Simulation summary

Within hybrid DFT (HSE06), TaNb3As4Se4 (space group #5) (pressurized to 5 GPa) is found to have a computed band gap of 0.0 eV.
Ba2FeNbO6 (space group #123) (P4/mmm before relaxation) was studied in DFT (PBEsol), where its computed band gap equals 0.0 eV.
Within DFT (PBEsol), V4AgAuS8 (space group #8) (pressurized to 1.5 GPa) is found to have a computed band gap of 0.0 eV.
Within DFT (PBEsol), TaAu2 (space group Immm) is found to have a computed band gap of 0.0 eV.